Simulation summary

HfNb3O6 [R-3] by DD-r²SCANH → computed largest gap near EF 2.379 eV, computed energy of the lowest unoccupied state relative to the highest occupied state 2.379 eV
rhombohedral Ag2 Al7 La3 [R-3m, #166] by HSE06 (remark: doubtful: it includes the strain energy of another functional's geometry) → formation energy per atom -0.54 eV/atom